CGe3Si2Sn2(010) surface (Cm, No. 8), 9.7 Å thick by GGA-PBE => mean distance to the closest neighbouring atom 2.253 Å, vertical distance between the film's topmost and bottommost nuclei 9.136 Å, min. internuclear distance 1.865 Å
GeHfO4(100) surface (Cmmm, No. 65), 9.8 Å thick by HSE06@PBE => electron affinity (EA) 6.8 eV
TaNbN2 (P-6m2), neutral Nb vacancy, 36-atom cell, from the pure elements by GGA-PBEsol => E_form 3.9 eV
BCV2, thin film exposing the (110) face, ~8 Å slab cut parallel to {100} of the cubic parent structure, with Nb occupying the outermost V sites by GGA-PBEsol => vacuum work function 4.1 eV